At the r2SCAN on HSE06 geometries level, a complex of copper at an interstitial site and nitrogen substituting for oxygen in α-quartz SiO₂ (P3₂21, #154) (charge +2, spin 1, about C1 symmetry, nucleus: Cu with 1 N at 1.85 Å and 2 O at 1.91 to 2.21 Å, part of the defect, 1.85 Å from the atom with the most spin) (remark: not checked against measurements) shows a ⁶³Cu NQCC (eQV_zz/h) of -36.0 MHz.